Q: What does PET-OMAD-S (machine-learned potential) give for Y<sub>2</sub>SSeH<sub>2</sub> [P-3m1]?
A: The G<sub>VRH</sub> is 80.96 GPa, the VRH-averaged elastic modulus E is 185.3 GPa, the stiffness matrix element C11 is 202.6 GPa, the stiffness matrix element C12 is 41.78 GPa, the stiffness matrix element C13 is 22.31 GPa and the stiffness matrix element C33 is 205.1 GPa.

Task: estimate the PET-OMat-S (machine-learned potential) result for Ca<sub>4</sub>Au<sub>6</sub>In<sub>2</sub>Al<sub>7</sub>Ga [I-42m].
Answer: G<sub>VRH</sub> 21.85 GPa, VRH-averaged elastic modulus E 59.43 GPa, highest phonon frequency at q = 0 for the cell used in the calculation 315.4 cm^-1, mixing enthalpy with respect to P-4m2 Ca<sub>2</sub>Au<sub>3</sub>InGa<sub>4</sub> and P-4m2 Ca<sub>2</sub>Au<sub>3</sub>InAl<sub>4</sub> 8.500 meV/atom, Poisson's ratio (Hill) 0.360 and polycrystalline longitudinal sound velocity 3.737 km/s

Q: What does PET-OMat-S (machine-learned potential) give for Pt2Al [Pnma]?
A: The G<sub>VRH</sub> is 67.66 GPa, the VRH-averaged elastic modulus E is 182.4 GPa, the Poisson's ratio (Hill) is 0.348, the polycrystalline longitudinal sound velocity is 4.327 km/s, the speed of sound (shear waves, polycrystal) is 2.091 km/s and the θ<sub>D</sub> from the mean sound velocity is 284.2 K.

Task: estimate the PET-OMat-S (machine-learned potential) result for Co<sub>3</sub>Ni<sub>2</sub>Cu<sub>2</sub> [R3m].
Answer: G<sub>VRH</sub> 78.99 GPa, VRH-averaged elastic modulus E 206.2 GPa, stiffness matrix element C11 316.5 GPa, stiffness matrix element C12 124.5 GPa, stiffness matrix element C13 95.28 GPa and stiffness matrix element C33 327.1 GPa

Q: What does MEAM (force field) give for Mo2Pd3 [I4/mmm] (remark: doubtful: it relaxed to a cell whose proportions differ from the given one's by over 8%)?
A: The G<sub>VRH</sub> is 62.29 GPa, the VRH-averaged elastic modulus E is 171.6 GPa, the stiffness matrix element C11 is 304.7 GPa, the stiffness matrix element C12 is 182.1 GPa, the stiffness matrix element C13 is 211.4 GPa and the stiffness matrix element C33 is 275.5 GPa.

Q: What does DFT (PBEsol) give for Cs3KIn6 [I-4m2]?
A: The G<sub>VRH</sub> is 10.86 GPa, the VRH-averaged elastic modulus E is 27.13 GPa, the highest phonon frequency at q = 0 for the cell used in the calculation is 202.0 cm^-1, the Poisson's ratio (Hill) is 0.249, the polycrystalline longitudinal sound velocity is 2.572 km/s and the speed of sound (shear waves, polycrystal) is 1.487 km/s.

Q: What does PET-OMAD-S (machine-learned potential) give for Nb7Ir6 [R-3m]?
A: The G<sub>VRH</sub> is 102.1 GPa, the VRH-averaged elastic modulus E is 269.0 GPa, the stiffness matrix element C11 is 415.1 GPa, the stiffness matrix element C12 is 163.2 GPa, the stiffness matrix element C13 is 161.6 GPa and the stiffness matrix element C33 is 409.6 GPa.

Q: What does PET-OMat-S (machine-learned potential) give for Ba<sub>2</sub>Co<sub>5</sub>Ge<sub>4</sub> [C2/m]?
A: The G<sub>VRH</sub> is 32.56 GPa, the VRH-averaged elastic modulus E is 84.48 GPa, the Poisson's ratio (Hill) is 0.297, the polycrystalline longitudinal sound velocity is 4.094 km/s, the speed of sound (shear waves, polycrystal) is 2.199 km/s and the θ<sub>D</sub> from the mean sound velocity is 272.6 K.

Q: What does EAM (force field) give for Al<sub>2</sub>Mo<sub>4</sub>W [R3m]?
A: The G<sub>VRH</sub> is 76.82 GPa, the VRH-averaged elastic modulus E is 202.1 GPa, the highest phonon frequency at q = 0 for the cell used in the calculation is 279.9 cm^-1, the mixing enthalpy with respect to R-3m Al<sub>2</sub>W<sub>5</sub> and R-3m Al<sub>2</sub>Mo<sub>5</sub> is -16.81 meV/atom, the Poisson's ratio (Hill) is 0.315 and the polycrystalline longitudinal sound velocity is 5.599 km/s.

Task: estimate the PET-MAD-S 1.6 (machine-learned potential) result for Sc2TiZn3 [P4/mmm].
Answer: G<sub>VRH</sub> 36.45 GPa, VRH-averaged elastic modulus E 95.05 GPa, stiffness matrix element C11 103.2 GPa, stiffness matrix element C12 68.15 GPa, stiffness matrix element C13 68.58 GPa and stiffness matrix element C33 109.8 GPa

Task: estimate the MEAM (force field) result for FePt<sub>8</sub> [I4/mmm].
Answer: G<sub>VRH</sub> 69.47 GPa, VRH-averaged elastic modulus E 192.4 GPa, stiffness matrix element C11 382.1 GPa, stiffness matrix element C12 206.8 GPa, stiffness matrix element C13 244.2 GPa and stiffness matrix element C33 341.2 GPa

Q: What does PET-MAD-S 1.6 (machine-learned potential) give for TaPd<sub>3</sub> [P2<sub>1</sub>/m]?
A: The G<sub>VRH</sub> is 79.36 GPa, the VRH-averaged elastic modulus E is 209.7 GPa, the Poisson's ratio (Hill) is 0.321, the polycrystalline longitudinal sound velocity is 4.697 km/s, the speed of sound (shear waves, polycrystal) is 2.411 km/s and the θ<sub>D</sub> from the mean sound velocity is 324.5 K.

Q: What does SevenNet-l3i5 (machine-learned potential) give for BaGe<sub>7</sub>As<sub>6</sub>P<sub>6</sub> [P-1]?
A: The G<sub>VRH</sub> is 15.36 GPa, the VRH-averaged elastic modulus E is 39.40 GPa, the highest phonon frequency at q = 0 for the cell used in the calculation is 320.9 cm^-1, the mixing enthalpy with respect to R-3 BaGe<sub>7</sub>P<sub>12</sub> and R-3 BaGe<sub>7</sub>As<sub>12</sub> is 21.94 meV/atom, the Poisson's ratio (Hill) is 0.283 and the polycrystalline longitudinal sound velocity is 3.379 km/s.

Q: What does MACE-MPA-0 (machine-learned potential) give for Pt<sub>3</sub>Ni<sub>4</sub> [Immm]?
A: The G<sub>VRH</sub> is 84.47 GPa, the VRH-averaged elastic modulus E is 224.8 GPa, the Poisson's ratio (Hill) is 0.331, the polycrystalline longitudinal sound velocity is 4.744 km/s, the speed of sound (shear waves, polycrystal) is 2.385 km/s and the θ<sub>D</sub> from the mean sound velocity is 337.8 K.

Q: What does EAM (force field) give for TaW<sub>2</sub>Mo<sub>8</sub> [C2/m]?
A: The G<sub>VRH</sub> is 123.8 GPa, the VRH-averaged elastic modulus E is 323.5 GPa, the Poisson's ratio (Hill) is 0.307, the polycrystalline longitudinal sound velocity is 5.963 km/s, the speed of sound (shear waves, polycrystal) is 3.146 km/s and the θ<sub>D</sub> from the mean sound velocity is 416.5 K.

Task: estimate the DFT (PBEsol) result for Sr<sub>2</sub>SbSnP [P2<sub>1</sub>/m].
Answer: G<sub>VRH</sub> 12.78 GPa, VRH-averaged elastic modulus E 34.06 GPa, Poisson's ratio (Hill) 0.333, polycrystalline longitudinal sound velocity 3.334 km/s and speed of sound (shear waves, polycrystal) 1.669 km/s

Q: What does PET-OMat-S (machine-learned potential) give for MnPd<sub>2</sub>Au [P4/mmm]?
A: The G<sub>VRH</sub> is 54.59 GPa, the VRH-averaged elastic modulus E is 144.6 GPa, the stiffness matrix element C11 is 188.9 GPa, the stiffness matrix element C12 is 98.71 GPa, the stiffness matrix element C13 is 120.8 GPa and the stiffness matrix element C33 is 180.1 GPa.

Q: What does MACE-MPA-0 (machine-learned potential) give for ScGa<sub>2</sub>InO<sub>6</sub> [C2/c]?
A: The G<sub>VRH</sub> is 60.09 GPa, the VRH-averaged elastic modulus E is 157.3 GPa, the highest phonon frequency at q = 0 for the cell used in the calculation is 684.3 cm^-1, the Poisson's ratio (Hill) is 0.309, the polycrystalline longitudinal sound velocity is 6.417 km/s and the speed of sound (shear waves, polycrystal) is 3.376 km/s.

Q: What does DFT-LDA give for ZrSn<sub>3</sub>S<sub>7</sub>Se [Pm]?
A: The G<sub>VRH</sub> is 23.30 GPa, the VRH-averaged elastic modulus E is 58.41 GPa and the Poisson's ratio (Hill) is 0.253.

Task: estimate the MACE-MPA-0 (machine-learned potential) result for NbVAu<sub>10</sub> [C2/m] (remark: not the ground state).
Answer: G<sub>VRH</sub> 28.21 GPa, VRH-averaged elastic modulus E 79.13 GPa, highest phonon frequency at q = 0 for the cell used in the calculation 153.4 cm^-1, mixing enthalpy with respect to Cmmm NbAu<sub>5</sub> and Cmmm VAu<sub>5</sub> 2.106 meV/atom, Poisson's ratio (Hill) 0.403 and polycrystalline longitudinal sound velocity 3.250 km/s

Task: estimate the PET-OMAD-S (machine-learned potential) result for BaYBi [I4/mmm].
Answer: G<sub>VRH</sub> 17.40 GPa, VRH-averaged elastic modulus E 44.00 GPa, stiffness matrix element C11 57.56 GPa, stiffness matrix element C12 16.80 GPa, stiffness matrix element C13 18.37 GPa and stiffness matrix element C33 58.23 GPa

Task: estimate the MACE-MPA-0 (machine-learned potential) result for Zn<sub>3</sub>Al<sub>2</sub>Se<sub>6</sub> [R3].
Answer: G<sub>VRH</sub> 24.15 GPa, VRH-averaged elastic modulus E 61.64 GPa, stiffness matrix element C11 76.53 GPa, stiffness matrix element C12 33.04 GPa, stiffness matrix element C13 24.31 GPa and stiffness matrix element C33 97.09 GPa

Q: What does PET-OMAD-S+D3(BJ) (machine-learned potential) give for Sb<sub>2</sub>ScBiSe<sub>3</sub>Te<sub>3</sub> [Pm]?
A: The G<sub>VRH</sub> is 24.37 GPa, the VRH-averaged elastic modulus E is 62.10 GPa, the highest phonon frequency at q = 0 for the cell used in the calculation is 241.2 cm^-1, the mixing enthalpy with respect to R3m Sb<sub>2</sub>Sc<sub>2</sub>Se<sub>3</sub>Te<sub>3</sub> and R3m Sb<sub>2</sub>Bi<sub>2</sub>Se<sub>3</sub>Te<sub>3</sub> is 10.52 meV/atom and the Poisson's ratio (Hill) is 0.274.

Q: What does PET-OMat-S (machine-learned potential) give for InAl<sub>3</sub>Ga<sub>2</sub>PAs<sub>5</sub> [Cm]?
A: The G<sub>VRH</sub> is 37.44 GPa, the VRH-averaged elastic modulus E is 93.71 GPa, the highest phonon frequency at q = 0 for the cell used in the calculation is 397.5 cm^-1, the mixing enthalpy with respect to Cm InAl<sub>5</sub>PAs<sub>5</sub> and Cm InGa<sub>5</sub>PAs<sub>5</sub> is 1.196 meV/atom, the Poisson's ratio (Hill) is 0.251 and the empirically estimated Vickers hardness is 5.654 GPa.